DFT results

With MACE-MPA-0 (machine-learned potential), we obtain for TiRh2Al (No. 225) a Hill shear modulus of 45.59 GPa, a Young's modulus (Voigt–Reuss–Hill average) of 126.8 GPa, an elastic modulus C11 of 213.5 GPa, an elastic modulus C12 of 184.2 GPa, an elastic modulus C44 of 92.86 GPa and a Poisson's ratio (Voigt–Reuss–Hill average) of 0.391.

With PET-OMat-S+D3(BJ) (machine-learned potential), we obtain for CuAgCdSiSe2Te2 (No. 39) a Hill shear modulus of 15.55 GPa, a Young's modulus (Voigt–Reuss–Hill average) of 42.56 GPa, a max. Γ phonon freq. (computed cell) of 384.9 cm-1, an energy per atom referenced to the C2 atomic arrangement of 4.866 meV/atom, a Poisson's ratio (Voigt–Reuss–Hill average) of 0.369 and a polycrystalline longitudinal elastic wave velocity vl of 3.611 km s⁻¹.

With PBEsol, we obtain for RbYbBr3 (Pm-3m) (remark: 4f levels left out) a Hill shear modulus of 13.08 GPa, a Young's modulus (Voigt–Reuss–Hill average) of 33.47 GPa, an elastic modulus C11 of 60.29 GPa, an elastic modulus C12 of 7.75 GPa and an elastic modulus C44 of 7.87 GPa.

Calculations on ordered Hg0.5Zn0.5Te (No. 186) with PBEsol yield a Hill shear modulus of 16.90 GPa, a Young's modulus (Voigt–Reuss–Hill average) of 45.00 GPa, an elastic modulus C11 of 66.54 GPa, an elastic modulus C12 of 35.58 GPa, an elastic modulus C13 of 29.03 GPa and an elastic modulus C33 of 80.39 GPa.

With vdW-DF2, we obtain for Cs2TlBr3 (No. 71) a Hill shear modulus of 6.52 GPa, a Young's modulus (Voigt–Reuss–Hill average) of 17.29 GPa, a Poisson's ratio (Voigt–Reuss–Hill average) of 0.326, a polycrystalline longitudinal elastic wave velocity vl of 2.443 km s⁻¹ and a transverse wave speed cT in a polycrystalline solid of 1.241 km s⁻¹.

Calculations on BaAu2Ge (No. 194) with SevenNet-l3i5 (machine-learned potential) yield a Hill shear modulus of 13.76 GPa, a Young's modulus (Voigt–Reuss–Hill average) of 38.13 GPa, an elastic modulus C11 of 83.78 GPa, an elastic modulus C12 of 60.44 GPa, an elastic modulus C13 of 39.06 GPa and an elastic modulus C33 of 67.88 GPa.

Calculations on Cs2N3Cl (No. 127) with r2SCAN yield a Hill shear modulus of 8.91 GPa, a Young's modulus (Voigt–Reuss–Hill average) of 22.92 GPa, an elastic modulus C11 of 28.52 GPa, an elastic modulus C12 of 13.59 GPa and an elastic modulus C13 of 10.63 GPa.

Calculations on Al8P4As3Sb (No. 156) with GFN1-xTB (tight binding) yield a Hill shear modulus of 18.24 GPa, a Young's modulus (Voigt–Reuss–Hill average) of 50.27 GPa, an elastic modulus C11 of 100.3 GPa, an elastic modulus C12 of 67.09 GPa, an elastic modulus C13 of 36.99 GPa and an elastic modulus C33 of 137.2 GPa.

With MACE-MPA-0 (machine-learned potential), we obtain for Sr2Rh4NiP3 (No. 115) a Hill shear modulus of 40.08 GPa, a Young's modulus (Voigt–Reuss–Hill average) of 109.0 GPa, an elastic modulus C11 of 167.5 GPa, an elastic modulus C12 of 92.10 GPa, an elastic modulus C13 of 111.8 GPa and an elastic modulus C33 of 221.6 GPa.

With PET-OMAD-S (machine-learned potential), we obtain for B3Al3As2Sb4 (No. 156) a Hill shear modulus of 26.87 GPa, a Young's modulus (Voigt–Reuss–Hill average) of 71.05 GPa, an elastic modulus C11 of 86.36 GPa, an elastic modulus C12 of 43.87 GPa, an elastic modulus C13 of 48.68 GPa and an elastic modulus C33 of 174.1 GPa.

Calculations on HfTi2S2Se4 (No. 156) (on the lattice of HfZr2S2Se4) with r2SCAN+D3(BJ) (remark: doubtful: a control may not isolate what it is meant to, or may not be quite as described) yield a Hill shear modulus of 19.65 GPa, a Young's modulus (Voigt–Reuss–Hill average) of 45.08 GPa, an elastic modulus C11 of 99.50 GPa, an elastic modulus C12 of 13.81 GPa, an elastic modulus C13 of 1.60 GPa and an elastic modulus C44 of 8.61 GPa.

With PET-MAD-S 1.6+D3(BJ) (machine-learned potential), we obtain for NaLi3ZrSe2S2 (Cmm2) a Hill shear modulus of 8.31 GPa, a Young's modulus (Voigt–Reuss–Hill average) of 22.27 GPa, a Poisson's ratio (Voigt–Reuss–Hill average) of 0.341, a polycrystalline longitudinal elastic wave velocity vl of 3.630 km s⁻¹, a transverse wave speed cT in a polycrystalline solid of 1.786 km s⁻¹ and a Debye temperature from elastic constants of 203.3 K.

Calculations on ST12 elemental silicon with GFN1-xTB (tight binding) yield a Hill shear modulus of 40.50 GPa, a Young's modulus (Voigt–Reuss–Hill average) of 100.7 GPa, an elastic modulus C11 of 145.1 GPa, an elastic modulus C12 of 37.81 GPa, an elastic modulus C13 of 37.85 GPa and an elastic modulus C33 of 87.46 GPa. In the lab, Si (Fd-3m) shows a shear modulus of 65 GPa and a Young's modulus of 160 GPa (300 K, nominal value).

Calculations on Ti2Co2SiGe (No. 6) (Pm order with 58% unlike pairs) with PET-OMat-S (machine-learned potential) yield a Hill shear modulus of 83.92 GPa, a Young's modulus (Voigt–Reuss–Hill average) of 215.7 GPa, a max. Γ phonon freq. (computed cell) of 424.9 cm-1, an energy difference ΔE with respect to the Pmc21 arrangement having 25% dissimilar-atom pairs of -0.629 meV/atom, a Poisson's ratio (Voigt–Reuss–Hill average) of 0.285 and a polycrystalline longitudinal elastic wave velocity vl of 6.571 km s⁻¹.

With CHGNet 0.3.0 (machine-learned potential), we obtain for LiBiSi2O6 (No. 146) a Hill shear modulus of 103.0 GPa, a Young's modulus (Voigt–Reuss–Hill average) of 258.7 GPa, an elastic modulus C11 of 354.5 GPa, an elastic modulus C12 of 134.3 GPa, an elastic modulus C13 of 78.13 GPa and an elastic modulus C33 of 313.6 GPa.

Calculations on B2 MgLa (Pm-3m) with PET-MAD-S 1.6 (machine-learned potential) yield a Hill shear modulus of 16.34 GPa, a Young's modulus (Voigt–Reuss–Hill average) of 42.13 GPa, an elastic modulus C11 of 41.01 GPa, an elastic modulus C12 of 29.49 GPa, an elastic modulus C44 of 31.74 GPa and a Poisson's ratio (Voigt–Reuss–Hill average) of 0.289.